First-principles data

- Ga4Te5Se (Cm): r²SCAN (remark: doubtful: it includes the strain energy of another functional's geometry) energy of mixing from Ga2Se3 and Ga2Te3 in the C2/m structure 14.99 meV/atom